Simulation summary

Within RPBE on r2SCAN geometries, slip by 1/2[1-11] on (110) in W (Im-3m) (under 3% compressive strain along the plane's normal, counting the work against that constant stress) (remark: not checked against measurements) is found to have a unstable stacking fault energy (relaxed only along the normal) of 2003 mJ/m².

Within LDA on r2SCAN geometries, slip by [100] on (001) in RhSi (P213) (interplanar spacing 1.43 Å at the slip plane) (remark: not checked against measurements) is found to have a unstable stacking fault energy (also relaxed sideways) of 1569 mJ/m².

Within RPBE on r2SCAN geometries, slip by [100] on (001) in NiSi2 (Fm-3m) (slip between atomic layers 1.39 Å apart, 3% tension along the plane normal, energies as enthalpies at fixed normal stress) (remark: not checked against measurements) is found to have a unstable stacking fault energy (also relaxed sideways) of 1231 mJ/m².

Within LDA on r2SCAN geometries, slip by 1/6[11-2] on (111) in BeTe (F-43m) (glide-set plane neighbouring an intrinsic fault, as for twin growth) (remark: not checked against measurements) is found to have a unstable stacking fault energy (relaxed only along the normal, relative to the perfect crystal) of 969 mJ/m² and a fault energy after the whole slip (relaxed only along the normal, relative to the perfect crystal) of 11.2 mJ/m².

Slip by 1/2[10-1] on (111) in CuAu (P4/mmm) was studied in DFT (r2SCAN) (remark: not checked against measurements), where its unstable stacking fault energy (relaxed only along the normal) equals 263 mJ/m², its fraction of the slip at the energy's maximum (relaxed only along the normal) equals 0.5, its greatest restoring stress (relaxed only along the normal) equals 3.30 GPa and its fault energy after the whole slip (relaxed only along the normal) equals 178 mJ/m².

Slip by 1/2[1-10] on (111) in GaSb (F-43m) (on the shuffle plane, 3% out-of-plane compression, constant-stress work term included) was studied in LDA on r2SCAN geometries (remark: not checked against measurements), where its unstable stacking fault energy (relaxed only along the normal) equals 909 mJ/m².

Within DFT (r2SCAN), slip by [001] on (010) in TiSi2 (Cmcm) (interplanar spacing 1.58 Å at the slip plane, lattice parameters a < c < b) (remark: not checked against measurements) is found to have a unstable stacking fault energy (relaxed only along the normal) of 2317 mJ/m², a fraction of the slip at the energy's maximum (relaxed only along the normal) of 0.5 and a greatest restoring stress (relaxed only along the normal) of 28.93 GPa.

Slip by 1/2[1-10] on (111) in ZnS (F-43m) (shuffle plane, 3% tension along the slip-plane normal, work done against that constant stress included) was studied in PBEsol on r2SCAN geometries (remark: not checked against measurements), where its unstable stacking fault energy (also relaxed sideways) equals 855 mJ/m².

Slip by 1/2[1-11] on (110) in MoSi2 (I4/mmm) (between atomic planes 2.26 Å apart) was studied in DFT (r2SCAN) (remark: not checked against measurements), where its unstable stacking fault energy (also relaxed sideways) equals 2238 mJ/m² and its fraction of the slip at the energy's maximum (also relaxed sideways) equals 0.72.

Within DFT (r2SCAN), slip by [100] on (001) in Ni2Si (Pnma) (glide-plane interlayer distance 0.64 Å, b the shortest and c the longest cell axis) (remark: not checked against measurements) is found to have a unstable stacking fault energy (relaxed only along the normal) of 1562 mJ/m², a fraction of the slip at the energy's maximum (relaxed only along the normal) of 0.62 and a greatest restoring stress (relaxed only along the normal) of 15.56 GPa.

Within PBEsol on r2SCAN geometries, slip by 1/6[11-2] on (111) in GaAs (F-43m) (glide set, n-type, free carriers 2×10²⁰ /cm³) (remark: not checked against measurements) is found to have a unstable stacking fault energy (relaxed only along the normal) of 1300 mJ/m² and a fault energy after the whole slip (relaxed only along the normal) of 48.5 mJ/m².

Slip by 1/2[1-10] on (111) in C (Fd-3m) (shuffle set, free-hole concentration of 2×10²⁰ cm⁻³) was studied in LDA on r2SCAN geometries (remark: not checked against measurements), where its unstable stacking fault energy (also relaxed sideways) equals 9162 mJ/m².